First-principles data

Compound & Space group & System & Theory & Remark & Result \\
\hline
Mo substituting for Al at the coincidence interface of NiAl(110) with O-terminated α-quartz SiO2(0001) & - & one solute atom per 1.74 nm², matched at 15:8 surface cells, rotated by 30°, SiO2 strained by 2.9% and 0.8% & r2SCAN & this method missed its lab check; an idealized interface, with no sites tried inside the SiO2; the partner has distorted; the conductor would break within itself first; the fracture surfaces are metastable; the bare oxygen-rich face may have a lower form & Rice-Wang change in the work of separation per solute atom (negative if embrittling) (solute on the NiAl fracture surface) -0.04 eV; change in the work of separation per area (solute on the NiAl fracture surface) 0.00 J/m² \\
interstitial O defect in the near-interface region of a SiO$_2$/4H-SiC(11-20) stack & - & 1.1 Å into the 4H-SiC from interface 2, bonded to 2 Si at charge 0, bonded to 2 Si at charge -2 & TASK & one site in one model; shallow levels aren't counted; its rebonding leaves an atom further out short of a bond; the defect moves or rebonds away from this site; its depth differs with its charge & stable charge with the Fermi level at the VBM of 4H-SiC 0.00 e; stable charge with the Fermi level at the CBM of 4H-SiC -2 e \\
GaN(0001) with 0.75 ML OH and 0.25 ML H$_2$O together capping every top Ga atom & - & Si atom (in C3H9Si; bonded to 3 C, and to O of the surface) of reacted SiMe3Cl (split into C3H10OSi (with OH from the slab, with no bond to the surface) and Cl (on Ga)), surface concentration Γ = 0.95 nm⁻² & r2SCAN ΔSCF on r2SCAN+rVV10 geometries & its lab check passed, but had no case like this; the slab has an unscreened polarization field; the surface is metastable, as it has a lower form; the slab's own field lowers the top's lines by roughly 0.2 eV against the substrate's; other products may be lower & core-level Si 2p3/2 binding energy (from the vacuum level of the adsorbate-free surface, calibrated to one measured line) 105.80 eV \\
hydroxylated m-HfO$_2$(001) slab with 7.6 bridge-bonded OH per nm² of surface & - & F atom (in C4HF6; bonded to C; F-C 1.36 Å; one of 3 alike) of reacted hexafluorobutadiene (turned into C4HF6 (with H from the slab, on Hf and O)), surface concentration Γ = 0.95 nm⁻² & PBEsol ΔSCF on r2SCAN+rVV10 geometries & not checked against measurements; other products may be lower & core-level F 1s binding-energy shift (relative to F bonded to C in gaseous C4F6, a mean over 6 such atoms) -1.79 eV \\
Mo(110), with half a layer of O in threefold hollows (2×1) & - & band of the symmetric N-H stretch of weakly hydrogen-bonded NH2 bonded to two Mo (one mode per cell) at the reacting site after the step NH3 → NH2* + H* (NH3 dissociates at a bond to H), 1.1 nm² cell & r2SCAN+rVV10 & such values missed their lab check in r2SCAN+rVV10; the product may have lower forms; rough for a hydrogen-bonded group & anharmonic wavenumber (Morse estimate) 3214 cm-1 \\
metathesis reaction ScCl$_3$ + BBr$_3$ → ScBrCl$_2$ + BBr$_2$Cl in the gas phase & - & - & ωB97X-D3(BJ) & - & Sc-Br distance (new bond in the first product) 2.42 Å; Sc-Br Mayer bond order (new bond in the first product) 1.09; Hirshfeld charge on the Sc in the first product 0.66 e; B-Cl distance (new bond in the second product) 1.73 Å; B-Cl Mayer bond order (new bond in the second product) 1.36; Hirshfeld charge on the B in the second product 0.11 e \\
C diffusion along the Σ9 (111)/(-1-15)[1-10] asymmetric tilt grain boundary in fcc Cu & - & - & RPBE & the same calculation in r2SCAN missed its lab check; metastable, as the host can rebuild around the defect & activation energy including any defect formation (along [1-10]) 0.38 eV; activation energy including any defect formation (along [11-2]) 1.45 eV; activation energy in the easiest direction minus the bulk's -0.68 eV; activation energy in the easiest direction minus the bulk's, plus the segregation energy -1.16 eV \\
HZO & #7 & pair made of a W-for-Hf substitution and H in an interstitial position, polar orthorhombic phase, Hf and Zr in alternate (001) planes, charge -2, spin 1/2, about C1 symmetry, nucleus: Hf with 7 O at 2.03 to 2.31 Å, 3.83 Å from the atom with the most spin & PBEsol on HSE06 geometries & hardly checked against measurements for such a metal; the isotropic part lacks core polarization & isotropic ¹⁷⁷Hf hyperfine coupling a 3.36 MHz; axial ¹⁷⁷Hf hyperfine coupling b (A∥ = a + 2b) 0.17 MHz \\
cubic gallium(III) phosphide & - & Hf-for-Ga substitution, charge 0, spin 1/2, about D2 symmetry, nucleus: Ga with 4 P at 2.35 to 2.36 Å, 3.9 Å from the atom with the most spin, mean of 4 alike, the lower in isotropic coupling's size of 2 such & r2SCAN on HSE06 geometries & the isotropic part lacks core polarization; in a test radical the isotropic part was over 25% off the all-electron value & isotropic ⁶⁹Ga hyperfine coupling a 53.3 MHz; axial ⁶⁹Ga hyperfine coupling b (A∥ = a + 2b) 0.94 MHz \\
one N2 molecule on free-standing monolayer 1H-MoS2 with a vacancy of one Mo and all its six S neighbours & - & chemisorbed & r2SCAN+rVV10 & one such state, which may not be the lowest & largest displacement of an atom of the sheet 0.27 Å; net spin moment 0.00 μB; size of the largest atomic moment that opposes the main one (in its PAW sphere) 0.66 μB; size of the largest atomic moment (in its PAW sphere) 0.72 μB \\
a-InGaZnO$_4$ (6.9 OH/nm²) & - & band of the bend of OH bonded to two Zn (mixed with the bend of OH bonded to Ga; bend of OH bonded to Al and Zn; the higher in wavenumber of 2 such; one mode per cell) at the reacting site after the step O-AlCl2* + H2O → O-AlCl(OH)* + HCl (earlier: AlCl3 monomer binds at O-H and loses Cl as HCl), cell covering 1.2 square nanometres & PBEsol & such values missed their lab check in r2SCAN+rVV10; one small patch, and a learned potential made the glass; the product may have lower forms & harmonic wavenumber 860 cm-1 \\
rutile stannic oxide & - & In-for-Sn substitution, total magnetization (μB): 2 for q = +1, 1 for q = 0 & DD-r2SCAN & such values missed their lab check & vertical emission energy if radiative (electron capture at charge +1) 1.67 eV; vertical photoionization energy (hole release from charge +1) 2.32 eV \\
hydroxylated α-Al2O3(0001), with 5.1 terminal OH and 5.1 bridging OH per nm² & - & etch step *Al + *OH + HCl(g) → *Al-Cl + H2O(g) (HCl turning OH into H2O), 1.37 nm² cell & r2SCAN+rVV10 & the saddle covers only a later part of the step; charges from the smooth valence density & Bader charge of the reacting Al atom at the transition state 2.49 e; Bader charge of the reacting O atom at the transition state -1.42 e; Bader charge of the reacting Cl atom at the transition state -0.72 e; Bader charge of the reacting H atom at the transition state 0.67 e \\
cubic scandium(III) oxide & #206 & N-for-O substitution, C1 geometry, q = +4 & PBEsol at r2SCAN's lattice & - & mean distance from N to 2 O neighbours (for the defect's N) 1.360 Å \\
non-crystalline TiSi$_2$O$_6$ & - & reaction Si-O + H2O → Si-OH + H-O of one molecule with one Si-O bond, for one 1.66 Å Si–O bond chosen for a low-energy transition state, attacked Si bonded to 4 O, leaving O bonded to 1 Si and 1 Ti with a bond angle of 142° & r2SCAN+rVV10 & not checked against measurements; a learned potential made the glass; other bonds change too; the search is unsure in glasses with a metal; counted from a lower form of the glass & energy of the molecule beside the bond before it reacts (relative to the free gas and the empty glass) -0.47 eV \\
4H-silicon carbide & - & pair made of a Mg-for-Si substitution and O in an interstitial position, 4H polytype, charge -2, on the Si site with 4 C at 1.88 to 1.89 Å and the C site with 4 Si at 1.88 to 1.90 Å, atom: Mg with 1 O at 1.89 Å and 4 C at 2.06 to 2.18 Å, part of the defect & r2SCAN & - & Bader charge of Mg (ground state) 1.58 e \\
α-cristobalite SiO2(101) with 4.9 single silanols per nm² & - & band of the bend of OH bonded to Si (the higher in wavenumber of 2 such; one mode per cell) at the reacting site after the step Mg-O-H* + Hf(NMe2)4 → Mg-O-Hf(NMe2)3* + HNMe2 (earlier: MgCp2 binds at O-H and loses Cp as CpH, then H2O replaces the grafted group's Cp with OH, releasing CpH), 1.6 nm² cell & r2SCAN+rVV10 & not checked against measurements; the product may have lower forms & infrared intensity (per cell, field normal to the surface) 26 km/mol \\
N(ads) on the Ru (10-11) facet & - & 7 N* per cell, areal density 10.6 nm⁻², weakest-binding N at its minimum-energy site, other N* staying adsorbed & rev-vdW-DF2 & metastable, as a structure with two adatoms bonded lies lower & height of N above the clean surface's top atoms 0.86 Å; distance from N to the nearest Ru 1.99 Å; distance from N to the nearest other N of the layer 2.86 Å; Bader charge of N -0.79 e \\
bare monoclinic ZrO2(-111) & - & C atom (in C9H21O3Ti; bonded to H, O and 2 C; one of 3 alike) of reacted Ti(OiPr)4 (split into C9H21O3Ti (on O and Zr) and C3H7O (on Zr)), coverage 0.56 per nm² & r2SCAN ΔSCF on r2SCAN+rVV10 geometries & its lab check passed, but had no case like this; other products may be lower & core-level C 1s binding energy (from the vacuum level of the adsorbate-free surface, calibrated to one measured line) 291.56 eV \\
gas-phase dissociative electron attachment e⁻ + Ta(NMe2)2 → Ta(NMe2) + NMe2⁻ & - & - & CCSD(T)//ωB97X-D3(BJ) & not checked against measurements & thermochemical threshold energy at 0 K 3.51 eV \\
H at an interstitial site in amorphous In-Sn oxide (In:Sn = 9:1 at. ratio) & - & two H–In bonds (1.89 Å, 2.08 Å), first O neighbour of H at 2.69 Å, defect in the -1 charge state & r2SCAN & a learned potential made the glass; this method's wavenumbers just missed their lab check & highest harmonic wavenumber of H 1313 cm-1; Bader charge of H -0.47 e \\
isolated Al adatom at an Cu-alloyed A-type step edge on Al(111) (Cu in alternate edge sites) & - & - & PBEsol & the added element's arrangement is assumed & energy at the step's foot relative to the terrace -0.753 eV \\
Ir(CH$_2$CHCH$_2$)(CO)$_3$* → Ir(CO)$_3$* + CH$_2$CHCH$_2$* on NH-precovered Ir(111) (5.6 NH/nm²) & - & 1.61 nm² of surface per periodic cell & harmonic transition-state theory on r2SCAN+rVV10//rev-vdW-DF2 & the same calculation in rev-vdW-DF2 missed its lab check on clean surfaces' barriers; the layer has a lower arrangement that the search missed; the barrier may be far too high, as the path may not begin at the reactant's lowest pose; the layer rearranges into a higher form than its reference, and a lower one may exist; the search may have missed a lower arrangement of the layer; the barrier may be far too high, as the top wasn't joined to the reactant; no saddle, as the path falls straight to the products; may be too fast, as any rise to the separated fragments isn't counted & log10 of the reaction probability per collision from the gas (300 °C, if the layer doesn't block it) 0.0 \\
hexagonal vanadium mononitride & #187 & Ga-for-N substitution & r2SCAN & - & Bader charge of Ga -0.41 e; magnetic moment of Ga 0 μB; relaxation volume 12.8 Å³; shortest Ga-V distance 2.22 Å; shortest Ga-N distance 2.66 Å \\